Simulation summary

HSEsol gives the (11-20) surface of CsICl6 (R-3m) (15.0 Å film) an electron affinity χ of 4.7 eV. DFT-PBEsol predicts that TcRb$_{2}$Cl$_{2}$I$_{4}$ (No. 12) has a volume of 34 Å^3/atom. DFT-r2SCAN predicts that a neutral Cu interstitial in CaLaCuTe3 (Cmcm) (36-atom cell) has a calculated width of the largest electronic gap close to E$_{F}$ of 0.981 eV and a calculated energy separation between the highest filled and lowest empty states of 0.000 eV. DFT-r2SCAN gives RhIrFe$_{6}$Ti$_{8}$ (No. 139) (remark: doubtful) a volume of 14 Å^3/atom. PET-OMat-S (machine-learned potential) predicts that Eu$_{2}$Se$_{3}$S (No. 44) has a shear sound speed (polycrystalline) of 1.634 km s⁻¹ and a Debye temperature Θ$_{D}$ from the average sound velocity of 179.9 K. DFT-r2SCAN gives VNbTa$_{2}$O$_{10}$ (No. 6) a hole conductivity effective mass (directional harmonic mean) of 1.268 mₑ. WC gives a Si$_\text{B}$ center in Li$_{2}$BF$_{5}$ (No. 70) (substitution level 1/4) a total spin magnetic moment of the cell of 1 μ_B and a largest atomic spin magnetic moment of 0.613 μ_B. DFT-HSE06 predicts that a (100)-oriented film of Ni$_{5}$Ge (thickness ≈ 11 Å) has a total magnetic moment per atom of 0.6 Bohr magnetons per atom.